Computed values

HSE06 on r²SCAN geometries run on amorphous InGaZnO4 with a low mass density of 5.24 g cm⁻³, O atom (bonded to 1 In, 1 Ga and 1 Zn; 3.31 Å from the defect) at an O vacancy holding one H (charge +1; as H on metal; the missing O was bonded to 1 In, 1 Ga and 1 Zn; nearest metals Zn at 1.8 Å, In at 2.0 Å, Ga at 2.8 Å, Zn at 3.0 Å and Zn at 3.3 Å) (remark: such values missed their lab check; a learned potential made the glass; the structure isn't a minimum in HSE06) finished: quadrupole coupling C_Q of ¹⁷O = -4.20 MHz